Simulation summary

| crystal | space group | system | theory | calculated max. energy gap near EF [eV] | calculated energy gap between occupied and unoccupied states [eV] | measured |
|---|---|---|---|---|---|---|
| delafossite silver indium oxide | - | Al at the In position, site fraction 1/7 | HSE06 | 1.782 | 1.782 | undoped AgInO2 (R-3m): band gap 2.0 eV |
| BaPo (barium polonide) | #225 | Cs at the Ba position, site fraction 1/16 | mBEEF | 2.032 | 0.000 | - |
| Zn2CdSTe2 | #119 | - | r²SCAN+D3(BJ)-ATM | 1.292 | 1.292 | - |
| Mg2CdZn2Te5 | I-4m2 | Cu substituting for Mg, 1 in 10 | PBEsol | 1.219 | 0.000 | - |